Computed values

Compound, Symmetry, Method, Permittivity at 633 nm (ε1), Permittivity at 633 nm (ε2)
SrPdAl3 intermetallic, #107, DFT (r2SCAN), -13, 16
Ca6CuIn5 intermetallic, #65, DFT (r2SCAN), -6.9, 12
SrAu11Zn, C2/m, DFT (r2SCAN), -13, 11
Ca2AgGa intermetallic, #38, DFT (r2SCAN), -7.7, 11
P, #74, DFT (r2SCAN), 7.5, 36
Ti5Al2C2N, R-3m, DFT (r2SCAN), 6.4, 18
Ca5Ag3 intermetallic, #193, DFT (r2SCAN), -13, 6.0
Ti4GeN2S, #187, DFT (r2SCAN), -4.4, 22